DFT results

When Ba₃Pt₂In₉ [Immm] is calculated with r2SCAN meta-GGA, the 5p orbital population per Ba atom (occupied states) is 5.9, the mean energy of the filled barium 5p states measured from the Fermi level is -13.85 eV, the 5d orbital population per Pt atom (occupied states) is 9.2, the mean energy of the filled platinum 5d states measured from the Fermi level is -2.96 eV, the 5s orbital population per In atom (occupied states) is 1.2 and the mean energy of the filled indium 5s states measured from the Fermi level is -5.59 eV.

We ran r2SCAN meta-GGA on Pt₂Ag₅ [C2/m] and found that its plasma energy ħω_p is 5.29 eV, its Fermi-surface rms average of v_F is 8.25 ×10⁵ m/s, its ρ_0λ product is 15.4 ×10⁻¹⁶ Ω m², its ω_p,min is 4.92 eV, its ħω_p (max) is 5.74 eV and its product of bulk resistivity and mean free path (ρ_0λ) along the optimal axis is 14.3 ×10⁻¹⁶ Ω m².

We ran r2SCAN meta-GGA on Ag5Au5Ga2 [C2/m] and found that its shortest Au–Ga bond length is 2.62 Å, its closest Au–Au contact distance is 2.70 Å and its shortest Ag–Au bond length is 2.81 Å.

When Pd15CuBi4 [P4/mmm] is calculated with r2SCAN meta-GGA, the L* is 85, the colour parameter a* is 0.00, the CIE b* is 2 and the C*_ab is 2.